Simulation summary

| Crystal | Symmetry | System | Theory | Remark | Result |
|---|---|---|---|---|---|
| InNa₅S₄ | P2₁/m | neutral missing sodium atom (V_Na) (site 3 of 4), 40-atom host supercell | DD-r2SCANH | doubtful | net spin moment of the cell 1 μB |
| Zn₃Mg₃S₂Te₄ | P1 | copper replacing magnesium (Cu_Mg) (next to 2 S and 2 Te), sublattice concentration 1/9 | GGA-PBEsol | doubtful: the moment doesn't fit the electron count, so bands are partly filled on this k-mesh | net spin moment of the cell 0.884 μB; largest spin moment on one atom 0.162 μB |
| wurtzite ZnTe | P6₃mc | nickel replacing zinc (Ni_Zn), sublattice concentration 1/18 | GGA-PBEsol | doubtful: the moment doesn't fit the electron count, so bands are partly filled on this k-mesh | net spin moment of the cell 1.5 μB; largest spin moment on one atom 0.805 μB |
| RhAgGeS₄ | Imma | neutral missing rhodium atom (V_Rh), 28-atom host supercell | HSE | doubtful | net spin moment of the cell 3 μB |
| MgV2O6 | C2/m | Se substituting for V, 1 in 6 | LDA+U | - | net spin moment of the cell 0.999 μB; largest spin moment on one atom 0.185 μB |
| Bi₂Ni₄Zr₃Sb₂ | Fmm2 | vanadium replacing zirconium (site 2 of 2), sublattice concentration 1/9 | GGA-PBEsol | doubtful: the moment doesn't fit the electron count, so bands are partly filled on this k-mesh | net spin moment of the cell 0.681 μB; largest spin moment on one atom 0.588 μB |
| RhAgF₄ | C2/c | neutral missing silver atom (V_Ag), 24-atom host supercell | r²SCAN | - | net spin moment of the cell 1 μB; largest spin moment on one atom 0.183 μB |
| AlCsCl₄ | Pnma | neutral missing chlorine atom (V_Cl) (site 1 of 3), 24-atom host supercell | r2SCAN+D3(BJ)-ATM | - | net spin moment of the cell 1 μB; largest spin moment on one atom 0.219 μB |
| Ge3Si3N8 | R3 | In substituting for Ge, 1 in 6 | GGA-PBEsol | - | net spin moment of the cell 0.999 μB; largest spin moment on one atom 0.123 μB |
| ReGe₅N₆O₃ | P1 | intermediate pair configuration | r²SCAN | - | net spin moment of the cell 2 μB; largest spin moment on one atom 0.453 μB; interaction energy of the pair (negative for attraction) -0.263 eV |
| ilmenite-type ZnSiO₃ | R3̄ | rhodium replacing silicon (Rh_Si), sublattice concentration 1/8 | r2SCAN+D3(BJ)-ATM | - | net spin moment of the cell 1 μB; largest spin moment on one atom 0.503 μB |
| Cr₂AgScO₈ | I4̄m2 | neutral missing chromium atom (V_Cr) (site 1 of 2), 36-atom host supercell | GGA-PBEsol | - | net spin moment of the cell 2 μB; largest spin moment on one atom 0.559 μB |